Within r2SCAN, In5BNAs5 in Cm is found to have a cell volume per atom of 24 Å3/atom.

Na2PbBr4 in C2/m was studied in PBE0, where its calculated VBM–CBM gap equals 4.4 eV.

Within MACE-MPA-0 (machine-learned potential), Al5PAs4 in Imm2 is found to have an incompressibility of 87 GPa.

Sc4PdCu2Ga in R-3m was studied in PBEsol, where its formation energy equals -0.5 eV/atom.